Within r2SCAN+rVV10, the (010) surface of Ge4Te3Se (space group P2/c) (ending in 2 Te over 2 Ge) is found to have an outer atoms move out from slab middle (Te) of 0.10 Å.
The (11-2) surface of La5Ti2O12 (space group C2/m) (ending in O over TiO4, O and 5 La) was studied in r2SCAN meta-GGA, where its outer atoms move out from slab middle (O) equals -0.11 Å.
The (11-20) surface of Ba3W2O9 (space group R-3c) (ending in Ba3O2 over O) was studied in r2SCAN meta-GGA, where its outer atoms move out from slab middle (O) equals -0.04 Å.
In<sub>11</sub>MgBa(0 0 1) surface (space group C2/m) (half a plane of BaIn<sub>2</sub> termination above 2 In) was studied in r2SCAN meta-GGA, where its outer atoms move out from slab middle (Ba) equals -0.79 Å and its outer atoms move out from slab middle (In) equals -0.24 Å.
The (010) surface of Sr3Pd2Ag2Ge4 (space group Immm) (ending in Sr3Pd2Ag2Ge4 over Sr3Pd2Ag2Ge4) was studied in r2SCAN meta-GGA, where its outer atoms move out from slab middle (Ag) equals -0.17 Å and its outer atoms move out from slab middle (Pd) equals -0.23 Å.
Within r2SCAN meta-GGA, the (001) surface of KHTeOF4 (space group P21) (ending in F over TeF) is found to have an outer atoms move out from slab middle (F) of -0.11 Å.
Within r2SCAN+rVV10, K<sub>2</sub>CdSbS<sub>4</sub>H(0 0 1) surface (space group P-1) (K termination above Sb) is found to have an outer atoms move out from slab middle (K) of -0.30 Å.
Within r2SCAN meta-GGA, LaSiP<sub>3</sub>(0 1 0) surface (space group P2<sub>1</sub>/c) (P termination above La) is found to have an outer atoms move out from slab middle (P) of 0.11 Å.
Within r2SCAN meta-GGA, NiVGe(2 1 0) surface (space group Pnma) (Ge termination above V) is found to have an outer atoms move out from slab middle (Ge) of 0.07 Å.
yavapaiite-type SrGeP<sub>2</sub>O<sub>8</sub>(1 0 0) surface (space group C2/m) (O termination above O and P) was studied in r2SCAN meta-GGA, where its outer atoms move out from slab middle (O) equals 0.19 Å.
Within r2SCAN meta-GGA, Heusler SnMnRh<sub>2</sub>(1 1 1) surface (space group Fm-3m) (half a plane of Mn termination above Rh) is found to have an outer atoms move out from slab middle (Mn) of -0.17 Å.
Within r2SCAN+U, NbCrF<sub>6</sub>(0 0 1) surface (space group I4/mmm) (F termination above CrNbF<sub>4</sub>) is found to have an outer atoms move out from slab middle (F) of -0.04 Å.